Computed values

[r2SCAN+rVV10 on r2SCAN geometries] NiSi in Pnma, cleavage on the (001) plane, MnP-type structure, axes b < a < c, cut between atomic planes 0.93 Å apart, with Si outermost on both sides (remark: not checked against measurements): relaxed work of separation W_sep in the 1×1 surface cell (both surfaces combined) = 4.68 J/m^2, rigid W_sep (both faces together, unrelaxed) = 4.94 J/m^2, σ_max of the rigid traction–separation curve (estimated at the r²SCAN peak position) = 31.9 GPa
[RPBE//rev-vdW-DF2] the reaction 6 Al(C2H5)3(g) + 1/2 [ScI3]2(g) → Al3Sc(s) + 3 Al(C2H5)2I(g) + 12 C2H4(g) + 6 H2(g) (remark: this method missed its lab check, putting depositions too far uphill): electronic reaction energy ΔEr = 9.09 eV, reaction free energy at 200 °C with each gas at 1 bar = -1.47 eV, reaction free energy at 300 °C with each gas at 1 bar = -3.32 eV, reaction free energy at 400 °C with each gas at 1 bar = -5.16 eV
[PBEsol on r2SCAN geometries] Rh on Hf's site in amorphous Hf41Si11N48, mean over sites (remark: not checked against measurements; a learned potential made the glass; some hops don't start from their lowest state; sites were chosen for an easy hop of the host's atom): energy barrier for hopping into an adjacent Hf vacancy = 0.76 eV
[rev-vdW-DF2] the reaction RhCl(CO)2* → RhCl(CO)* + CO* on Rh(211) (remark: it probably has a faster way to split): r(Rh···C) of the scissile bond in the transition structure = 2.33 Å, magnitude of the imaginary vibrational wavenumber at the saddle point, slab kept rigid = 160 1/cm, net Bader charge of the adsorbate at the transition state = -0.57 e, E_ZPE(TS) − E_ZPE(IS) = -0.01 eV